Computed values

compound  symmetry  case  functional  result
BaLaTi$_{2}$O$_{6}$ (barium lanthanum titanium oxide)  P4/mmm, tetragonal  neutral oxygen vacancy (site 2 of 3), 30-site supercell  DFT-PBEsol  electronic density of states near the Fermi level (within about 0.4 eV) 0.335 states/eV per atom
Fe-Rh-Pd-Zn compound FeRhPdZn  F$\bar{4}$3m, cubic  neutral zinc vacancy, 32-site supercell  DFT-PBEsol  electronic density of states near the Fermi level (within about 0.4 eV) 0.705 states/eV per atom; spin polarisation in the vicinity of the Fermi level -69.54 %; net spin magnetisation per cell 32.8 Bohr magnetons; largest single-site spin moment (m$_{max}$) 3.250 Bohr magnetons
Sr$_{3}$RuO$_{6}$ (strontium ruthenium oxide)  R$\bar{3}$, rhombohedral  neutral oxygen vacancy (site 2 of 2), 40-site supercell  hybrid DFT (HSE06)  electronic density of states near the Fermi level (within about 0.4 eV) 0.075 states/eV per atom; spin polarisation in the vicinity of the Fermi level 97.89 %; net spin magnetisation per cell 10 Bohr magnetons; largest single-site spin moment (m$_{max}$) 1.845 Bohr magnetons
Nb-Ir-Zn compound Nb$_{3}$Ir$_{4}$Zn  P4/mmm, tetragonal  -  r2SCAN+SOC  electronic density of states near the Fermi level (within about 0.4 eV) 0.779 states/eV per atom
La-Cu-Bi compound La$_{5}$Cu$_{2}$Bi  I4/mcm, tetragonal  -  DFT (r2SCAN)  electronic density of states near the Fermi level (within about 0.4 eV) 1.117 states/eV per atom
Ag-Cu-Al compound Ag$_{2}$Cu$_{2}$Al$_{3}$  R3m, rhombohedral  cobalt atom occupying a copper lattice site (next to 6 Al and 6 Cu), 1 out of 8  DFT (r2SCAN)  electronic density of states near the Fermi level (within about 0.4 eV) 0.328 states/eV per atom
LaPd$_{6}$Si$_{4}$ (lanthanum palladium silicide)  P$\bar{6}$m2, hexagonal  gallium atom occupying a silicon lattice site (9-fold site), 1 out of 12  DFT-PBEsol  electronic density of states near the Fermi level (within about 0.4 eV) 0.427 states/eV per atom
face-centered cubic zirconium  -  neutral boron at an interstitial site, 27-site supercell  DFT-PBEsol  electronic density of states near the Fermi level (within about 0.4 eV) 1.291 states/eV per atom